DFT results

With r²SCAN, we obtain for the (0001) La4Al3I6 surface (No. 162) a surface energy γ of 0.02 J/m2.
Calculations on the (103) NaAlSi6O(CN2)4N6 surface (No. 4) with r²SCAN (remark: perhaps lowered by a distortion) yield a surface energy γ of 1.35 J/m2.
With r2SCAN+rVV10, we obtain for the (001) Sr2PtAs2 surface (No. 36) a surface energy γ of 0.66 J/m2.
Calculations on the (10-12) YBeAl surface (No. 187) with PBEsol yield a surface energy γ of 1.50 J/m2.
With r²SCAN, we obtain for the (3-1-24) surface of Co3Ni3CuSi14 (R3) (no spin) a surface energy γ of 1.54 J/m2.
Calculations on the (01-13) KY2AgO4 surface (No. 164) with r²SCAN yield a surface energy γ of 0.78 J/m2.
Calculations on the (10-11) surface of SrClF3 (P-6m2) with r²SCAN (remark: perhaps lowered by a distortion) yield a surface energy γ of 0.32 J/m2.
Calculations on the (111) NaCl-type GaTe surface with r2SCAN+rVV10 yield a surface energy γ of 0.39 J/m2.